{"compound": "hydroxylated α-cristobalite SiO2(101) with 4.9 single silanols per nm²", "system": "reaction O-SiMe2(NMe2)* + H2 → O-SiHMe2* + HNMe2 (co-reactant's ligand exchange; following O-H* + SiMe2(NMe2)2 → O-SiMe2(NMe2)* + HNMe2; the grafted Si is bonded to one O of the surface), 1.63 nm² surface cell", "method": "ωB97M-V//r2SCAN+rVV10 with a CCSD(T) cluster correction", "remark": "r2SCAN+rVV10 missed its lab check on barriers", "forward reaction barrier from the adsorbed state [eV]": 2.24, "transition state energy with respect to the isolated reactants [eV]": 2.16, "reverse reaction barrier relative to the adsorbed product state [eV]": 1.48}
{"compound": "otherwise bare Si(001)-(2×1)", "system": "reaction PH* → P* + H* (decomposition of an adsorbed fragment; the group's H moves to a surface Si atom that is two bonds from its site) bridging the two atoms of one dimer (Si and Si), 2.36 nm² surface cell", "method": "r2SCAN+rVV10", "remark": "this method missed its lab check on barriers; the path was followed in a higher electronic state", "ΔE‡ [eV]": 0.91, "reverse barrier height Eb,rev [eV]": 0.96}